DFT results

r2SCAN, with a core hole predicts that ε-GaSe (element: Ga) has a mean E_B(Ga 2p3/2) with the core hole included of 1117.2 eV and a ΔE_B of Ga 2p3/2 (max − min over sites) of 0.02 eV.